First-principles data

CdFr₂H₄ [Pnma, no. 62] | r2SCAN | mean Bader charge (Fr) 0.80 e | mean Bader charge (Cd) 0.50 e | mean Bader charge (H) -0.53 e
Ga₁₂NiY₄ [Im3̄m, no. 229] | r2SCAN | mean Bader charge (Y) 1.53 e | mean Bader charge (Ni) -0.47 e | mean Bader charge (Ga) -0.47 e